Calculated properties

Cu2HgSiTe2S2 (Fmm2) by vdW-DF2 -> ΔH_mix relative to Cu₂HgSiTe₄ (I4̄2m) and Cu₂HgSiS₄ (I4̄2m) 31.76 meV/atom